Computed values

With rSCAN, we obtain for KTlS [P3m1, trigonal] a mean electron mass of 0.30 m_e.

With r²SCAN, we obtain for Cd₂GeSiAs₃P [P1, triclinic] a mean electron mass of 0.07 m_e.

With r²SCAN, we obtain for Rb2NaAlF6 [P-3m1] a mean electron mass of 0.59 m_e.

Calculations on Al₂Ga₂TeSe₂S [Pm, monoclinic] with rVV10 yield a mean electron mass of 0.26 m_e.

With MS1, we obtain for W2MoS5Te [Cm] (remark: doubtful) a mean electron mass of 0.68 m_e.

Calculations on CsBaCO₃F [P6̄m2, hexagonal] with r²SCAN yield a mean electron mass of 0.54 m_e.

With r2SCAN+rVV10, we obtain for Pt₂Te₂ClF₃ [P1, triclinic] a mean electron mass of 0.70 m_e.

With TASK, we obtain for GaB₂NP₂ [P3m1, trigonal] a mean electron mass of 0.23 m_e.

With LDA, we obtain for MgZnGe₂As₄ [I4̄, tetragonal] a mean electron mass of 0.03 m_e.

With r²SCAN, we obtain for Li2AcBSeS3 [Cm] a mean electron mass of 0.44 m_e.

Calculations on K₂Ca₂PAs [P4mm, tetragonal] with r²SCAN yield a mean electron mass of 0.29 m_e.

With GGA-PBEsol, we obtain for CsRbYInO4 [P2/m] a mean electron mass of 0.31 m_e.